Computed values

monoclinic MnBi2Se4 [C2/m, #12] / r²SCAN+rVV10 / mean Bader basin volume (Bi): 23.9 Å³ / mean Bader basin volume (Mn): 12.8 Å³ / mean Bader basin volume (Se): 31.7 Å³
W3Ir5 [Cmmm], 193Ir Mössbauer spectrum / r²SCAN / mean isomer shift against Ir metal: 0.53 mm/s
tetragonal PdIrRh4 [P4/mmm, #123] / r²SCAN / states at Fermi level with spin-orbit coupling: 1.44 per eV per atom
Ti2Cr3Si4 [P21/c] / r²SCAN / net moment: 0.00 μB/atom
tetragonal Al5NiCa [P4/mmm, #123] / r²SCAN / bulk modulus: 84 GPa
RbNaHfTe3 [C2/c] / r²SCAN+rVV10 / quadrupole coupling size (Na): 1.11 MHz / highest NQR line (Na): 0.554 MHz / field gradient Vzz (Hf): 8.09 ×10²¹ V/m² / field gradient's asymmetry (Hf): 0.86 / quadrupole coupling size (Hf): 659 MHz / highest NQR line (Hf): 130 MHz
triclinic Rh3La5 [P-1, #2] / r²SCAN / energy of formation: -0.67 eV/atom
tetragonal PbBa4Se5 [I4, #79] / r²SCAN+rVV10 / energy above hull: 10 meV/atom / cohesive energy: 4.59 eV/atom / density: 5.48 g/cm³ / formation energy with spin-orbit coupling: -2.019 eV/atom
tetragonal TaZr8 [I4/mmm, #139] / r²SCAN / volume: 22.7 Å³/atom
monoclinic Tl3IClF [P21/m, #11] / r²SCAN+rVV10 / calculated least direct gap: 3.00 eV / calculated band gap with spin-orbit coupling: 2.66 eV
hexagonal Tc2Zr [P63/mmc, #194] / r²SCAN / resistivity times mean free path along worst axis: 12.3 ×10⁻¹⁶ Ω m²
Tl3Sc2USe6 [C2/m] / r²SCAN+rVV10 / volume: 27.1 Å³/atom